Simulation summary

Q: What does r2SCAN meta-GGA give for Be$_{49}$C$_{17}$N$_{10}$ (F-43m)?
A: The shear elastic modulus is 221 GPa and the Young's modulus (Y) is 491 GPa.